First-principles data

zirconium nitride [Fm-3m], random distribution of Cl on the N sublattice, c = 2.9/100 per lattice site, or 6% relative to N sites only; PBEsol; typical Cl–Cl nearest-neighbor distance: 4.95 Å; typical shortest Cl–N distance for each Cl atom: 3.19 Å; typical shortest Cl–Zr distance for each Cl atom: 2.51 Å; typical N–N nearest-neighbor distance: 3.19 Å; typical shortest N–Zr distance for each N atom: 2.28 Å; typical Zr–Zr nearest-neighbor distance: 3.10 Å